Simulation summary

Task: estimate the r2SCAN+rVV10 result for LaPS (No. 62).
Answer: static permittivity 16.4

Task: estimate the r²SCAN result for Ca4Ga2As2S3 (P-6m2).
Answer: density 3.55 g/cm³, energy above competing phases 31 meV/atom and cohesive energy 4.26 eV/atom

Task: estimate the r2SCAN+rVV10 result for Y3InBr3 (Pm-3m).
Answer: density 5.03 g/cm³, energy above competing phases 89 meV/atom, cohesive energy 4.25 eV/atom and states at Fermi level 0.21 per eV per atom

Q: What does r2SCAN, of the electrons alone, at long wavelengths give for La3BS6 (No. 36)?
A: The refractive index is 2.428 and the birefringence is 0.085.

Task: estimate the a learned potential, quasi-harmonic to first order, on a structure that the potential relaxed and DFT didn't result for Li4MnZr2Br12 (No. 162).
Answer: mean linear thermal expansion at 300 K by a learned potential 37.6 10⁻⁶/K, mean Grüneisen parameter at 300 K by a learned potential 1.89, thermal pressure coefficient at 300 K by a learned potential 3.00 MPa/K, thermal expansion along a at 300 K by a learned potential 29.7 10⁻⁶/K, thermal expansion along b at 300 K by a learned potential 29.7 10⁻⁶/K and thermal expansion along c at 300 K by a learned potential 53.2 10⁻⁶/K

Q: What does r2SCAN, from the optical spectrum give for YPt2B (No. 180)?
A: The plasma energy of the free electrons is 1.64 eV.

Q: What does r2SCAN+rVV10 give for ZrTiSe4 (No. 13)?
A: The density is 5.13 g/cm³, the energy above competing phases is 27 meV/atom and the cohesive energy is 5.03 eV/atom.

Q: What does Boltzmann equation in PET-OMat, on a structure that the potential relaxed and DFT didn't give for Ga2UO6 (P-31m) (temperature: 300)?
A: The mean lattice thermal conductivity at 300 K by the Boltzmann equation in a learned potential is 10.15 W/(m K), the lattice thermal conductivity in its best direction at 300 K by the Boltzmann equation in a learned potential is 10.93 W/(m K), the lattice thermal conductivity in its worst direction at 300 K by the Boltzmann equation in a learned potential is 9.76 W/(m K), the ratio of the best direction's lattice thermal conductivity to the worst's at 300 K by the Boltzmann equation in a learned potential is 1.12, the mean lattice thermal conductivity with one isotope of each element at 300 K by the Boltzmann equation in a learned potential is 10.17 W/(m K) and the mean width of the phonons, as a share of their frequency, at 300 K by the Boltzmann equation in a learned potential is 2.5 %.

Q: What does r2SCAN+rVV10 give for NaReO4 (I41/a) (remark: without LO-TO splitting)?
A: The top optical phonon is 992 cm-1.

Task: estimate the r2SCAN+rVV10 result for Ba2ZnSb2 (Ibam).
Answer: static permittivity 18.6

Task: estimate the HSE06 result for Ba3AsN (No. 194).
Answer: energy of formation -0.87 eV/atom

Task: estimate the r²SCAN result for LiOs2Be7Si2 (No. 156).
Answer: volume 9.5 Å³/atom

Task: estimate the PBEsol result for ThAlSi (No. 187).
Answer: density 7.50 g/cm³ and states at Fermi level 1.02 per eV per atom

Task: estimate the r²SCAN result for LaCdInGa2 (No. 119).
Answer: energy of formation -0.51 eV/atom

Task: estimate the r2SCAN+rVV10 result for Hf2Cl7 (C2).
Answer: energy of formation -2.10 eV/atom

Task: estimate the r²SCAN result for Y3Sc2Ge3 (P63/mcm).
Answer: energy of formation -0.92 eV/atom